First-principles data

Crystal & Theory & Remark & Effective work function [eV] \\
\hline
largely disordered BaHf/a-HfSiO4 interface & r2SCAN & a learned potential made the glass; this method failed its lab check & 3.630 \\
crystalline Zr3WC4/a-ZrO2 interface, with 2 O/nm² at the interface & r2SCAN & a learned potential made the glass; this method failed its lab check & 3.509 \\
BeZr/a-HfO2 interface & r2SCAN & a learned potential made the glass; this method failed a lab check: effective work function on HfO₂ & 3.475 \\
AlBa on amorphous Al2O3 & r2SCAN & a learned potential made the glass; this method failed a lab check: effective work function on HfO₂ & 3.269 \\
crystalline AlTc on amorphous Al2O3 with 7 O/nm² between them & r2SCAN & a learned potential made the glass; this method failed its lab check & 4.613 \\
largely disordered AgOs/a-ZrO2 interface, with 2 O/nm² at the interface & r2SCAN & a learned potential made the glass; this method failed its lab check & 4.492 \\
Sb3Ta/a-Al2O3 interface & r2SCAN & a learned potential made the glass; this method failed a lab check: effective work function on HfO₂ & 4.715 \\
crystalline Cr3Pt/a-Al2O3 interface, with 4.5 O/nm² at the interface & r2SCAN & a learned potential made the glass; this method failed its lab check & 5.048 \\